First-principles data

LDA predicts that SrO2 (space group Immm, orthorhombic) (-1% uniaxial strain parallel to [100]) has a strain energy per atom of 0.411 meV/atom and a uniaxial stress (tension positive) of -0.893 GPa.
PET-OMAD-S (machine-learned potential) predicts that FeNi3Al4 (space group P4/mmm, tetragonal) ((100) biaxial strain, ε = +1.2%) has a strain energy per atom of 1.651 meV/atom and an average in-plane normal stress (+ tensile, − compressive) of 1.914 GPa.
PET-OMat-S (machine-learned potential) predicts that c-Zr3N4 (space group I-43d, cubic) ((001) biaxial strain, ε = -1%) has a strain energy per atom of 2.912 meV/atom and an average in-plane normal stress (+ tensile, − compressive) of -4.263 GPa.
r²SCAN predicts that Sr2AgAuO4 (space group C2/m, monoclinic) ((100) biaxial strain, ε = +1%) has a strain energy per atom of 1.282 meV/atom and an average in-plane normal stress (+ tensile, − compressive) of 1.322 GPa.
MACE-MPA-0 (machine-learned potential) predicts that SrMoF6 (space group I4/m, tetragonal) (+2% strain along [110], no Poisson relaxation) (remark: doubtful) has a strain energy per atom of 2.998 meV/atom and a uniaxial stress (tension positive) of 2.080 GPa.
rev-vdW-DF2 predicts that MgTe (space group R-3m, rhombohedral) (-2% uniaxial strain parallel to [11-20]) has a strain energy per atom of 1.434 meV/atom and a uniaxial stress (tension positive) of -0.695 GPa.
optB88-vdW gives AlN (+1.12% shear deformation between [0001] and [11-20]) a strain energy per atom of 0.483 meV/atom and a shear stress τ of 1.313 GPa.
r²SCAN gives Be3ZnS2Se2 (space group R3m, rhombohedral) (ε_biax = -4.5% in the (0001) plane, all other strains zero) a strain energy per atom of 47.30 meV/atom and an average in-plane normal stress (+ tensile, − compressive) of -10.84 GPa.